{"formula": "(0001)-oriented β-Si3N4 with surface concentrations of 6.0 × 10¹⁴ OH/cm² and 6.0 × 10¹⁴ NH/cm²", "case": "surface N atom (bonded to 2 Si, and to F of the adsorbate; accepting an H bond from O; 1.4 Å below the adsorbate-free surface's top heavy atom) beside reacted F2 (split into HF (with H from the slab, with no bond to the surface) and F (on N)), coverage 0.67 × 10¹⁴ cm⁻²", "xc": "r²SCAN ΔSCF on r²SCAN+rVV10 geometries", "remark": "its lab check passed, but had no case like this; the surface is metastable, as it has a lower form; other products may be lower", "initial-state part of the N 1s shift (relative to the substrate's own line) [eV]": 2.15}
{"formula": "Al0.25Ga0.75N/Si3N4 heterostructure formed on the polar surfaces of Al0.25Ga0.75N", "case": "N atom (bonded to 2 Al at 1.89 to 1.92 Å and 2 Ga at 1.94 to 1.96 Å; 1.9 Å from the defect's centre; 1.3 Å into the Al0.25Ga0.75N from the interface at the metal face (0001) of Al0.25Ga0.75N) at an Al dangling bond (backed by three N) (charge 0; spin moment 1 μB; 0.7 Å into the Al0.25Ga0.75N from the interface at the metal face (0001) of Al0.25Ga0.75N) in a stack", "xc": "PBEsol ΔSCF on HSE06 geometries", "remark": "atoms' shifts narrowly missed their lab check; one small model of the interface", "initial-state part of the N 1s shift (relative to the same atom without the defect) [eV]": 0.10, "final-state (screening) part of the N 1s shift (relative to the same atom without the defect) [eV]": -0.11}